When ordered Mg0.4Cd0.6Se [I-4m2, No. 119] (under biaxial strain of +1% in the (001) plane, other dimensions fixed) is calculated with r²SCAN, the average nearest-neighbor distance ⟨dNN⟩ is 2.626 Å, the shortest Cd–X distance (X in the first shell) is 2.668 Å and the maximum first-shell bond length around cadmium is 2.672 Å.
We ran HISS+SOC on NbTaC [Fmmm, No. 69] and found that its calculated band gap Eg is 0.00 eV.
When ordered CdS0.5Se0.25Te0.25 [P-4m2, No. 115] is calculated with HSE06, the calculated band gap Eg is 1.36 eV.
We ran rVV10 on As4S3O [P1, No. 1] (under biaxial strain of -1.5% in the (001) plane) and found that its calculated band gap Eg is 0.20 eV.
We ran PET-OMat-S (machine-learned potential) on FeZrBa2O6 [Fm-3m, No. 225] (remark: without LO-TO splitting) and found that its ω_max(Γ) is 613 1/cm.
We ran r²SCAN on La3YAs4 [Cmmm] and found that its ΔEf is -1.83 eV/atom.
We ran r2SCAN+D3(BJ) on SnAl3V4Ta4 [P2/m, No. 10] and found that its calculated band gap Eg is 0.00 eV.
When rhombohedral Sb2Te3 [R-3m, No. 166] (applied [1-100]–[11-20] shear of +3.6%) is calculated with r2SCAN+D4, the strain energy per atom is 3.746 meV per atom and the stress in shear is 1.008 GPa.
When Heusler MnCo2Ti [Fm-3m] (on the lattice of MnCo2Sn) is calculated with r²SCAN (remark: doubtful), the magnetic moment is 1.25 μ_B/atom.
When high-pressure clinoenstatite (MgSiO3) [C2/c] is calculated with WC, the calculated band gap Eg is 4.77 eV. In the lab, MgSiO3 (enstatite, Pbca) shows a band gap of 8.8 eV (300 K, normal-incidence specular reflectance).
When MoTiGe2Si2 [Amm2, No. 38] is calculated with HSE03, the calculated band gap Eg is 0.00 eV.
When ScRbO2 [P63/mmc, No. 194] (pressure: 3 GPa) is calculated with r²SCAN, the lowest zone-centre optic mode frequency (negative when imaginary) is 74.30 1/cm.